crystal  symmetry  case  theory  remark  result  lab value
MgVSiO$_5$  P1, no. 1  -  r2SCAN+U and HSE06  -  max. longitudinal piezo coefficient e 2.92 C/m²; largest longitudinal piezoelectric modulus d 21.7 pC/N; highest shear-mode piezoelectric charge coefficient 30.5 pC/N; magnitude of the piezoelectric charge constant under hydrostatic pressure 17.0 pC/N; piezoelectric voltage constant g$_{33}$ maximized over crystal orientation 105 mV m/N; largest squared thickness coupling factor 24.0 %  -
Cu$_2$HgSiTe$_3$Se  Cm, no. 8  -  r2SCAN+rVV10  -  atomic volume 26.2 Å^3/atom  -
Li8SiO6  P63cm  electrons  r2SCAN+SOC  -  Seebeck coefficient S at T = 600 K and doping concentration 1e+18 cm⁻³ -527 μV/K; Seebeck coefficient S at T = 600 K and doping concentration 1e+19 cm⁻³ -330 μV/K; Seebeck coefficient S at T = 600 K and doping concentration 1e+20 cm⁻³ -152 μV/K; Seebeck coefficient S at T = 600 K and doping concentration 1e+21 cm⁻³ -39 μV/K  -
digallium pentatelluride  Cmc2$_1$, no. 36  -  r2SCAN+rVV10 and r2SCAN  -  average LO phonon energy 13 meV  -
AgGaAl$_4$S$_8$  P-42m, no. 111  conduction electrons  HSE06+SOC  -  Seebeck coefficient S at room temperature and doping concentration 1e+18 cm⁻³ -412 μV/K; Seebeck coefficient S at room temperature and doping concentration 1e+19 cm⁻³ -228 μV/K; Seebeck coefficient S at room temperature and doping concentration 1e+20 cm⁻³ -129 μV/K; Seebeck coefficient S at room temperature and doping concentration 1e+21 cm⁻³ -57 μV/K  -
Cs$_3$Mg$_2$Cl$_7$  I4/mmm, no. 139  temperature: 300 K  r2SCAN+rVV10  -  intragranular κ$_{lat}$ along the a axis (grain size 100 nm) 1.3 W m⁻¹ K⁻¹; b-axis κ$_{ph}$ within one 100 nm crystallite 1.3 W m⁻¹ K⁻¹; intragrain lattice thermal conductivity along c for a grain size of 100 nm 0.41 W m⁻¹ K⁻¹  -
zinc monoxide  P3m1, no. 156  -  r²SCAN  -  refractive index n$_⊥$ for polarisation normal to c 2.099; n$_c$ 2.109  ZnO (wurtzite, P63mc): refractive index 1.94 (along c, 298 K, average between LO phonon and gap (n infinity)); ZnO (zincite, P63mc): refractive index 2.008 (at 589 nm, in the basal plane)
In3AsTeSe2  Cm  -  r2SCAN+SOC  The undoped crystal's own electrons and holes change the coefficient by 10 μV/K or more up to 10¹⁹ per cm³ at 900 K, and the second set's often at heavier doping and lower temperature too. Those values hang on the gap, and on giving electrons and holes the same relaxation time. r2SCAN usually makes a gap too narrow. HSE06 gives these bands a gap of 1.10 eV  intrinsic carrier concentration at 600 K 2.3e+16 cm⁻³; intrinsic carrier concentration at 900 K 4.7e+17 cm⁻³  -